the reaction Al(N(CH3)2)2* + TaCl5* → Al(N(CH3)2)2Cl* + TaCl4* on Al-terminated Al3Ta(110) / optB88-vdW//rev-vdW-DF2 (remark: the same calculation in rev-vdW-DF2 missed its lab check; a lower minimum lies just before the saddle; the top lies below the separated reactants or products) / activation energy relative to the separately adsorbed reactants: -0.04 eV
step from cyclo[C(C(CH₂)(CH₃))CHCHC(CH₃)(O)CHCH]* and O* (initial state) to cyclo[C(C(CH)(CH₃))CHCHC(CH₃)(O)CHCH]* and OH* (final state) on the Ru(101̄1) facet / rev-vdW-DF2 (remark: this method missed its lab check) / activation energy relative to the separately adsorbed reactants: 1.56 eV
the reaction HI* + O* → OH* + I* on Mo(110) / RPBE//rev-vdW-DF2 / activation energy relative to the separately adsorbed reactants: 0.18 eV
reaction CH₂CHCHCH₂* + O* → CH₂CHCCH₂* + OH* on the Ir(211) surface / r2SCAN+rVV10//rev-vdW-DF2 (remark: the same calculation in rev-vdW-DF2 missed its lab check) / activation energy relative to the separately adsorbed reactants: 2.24 eV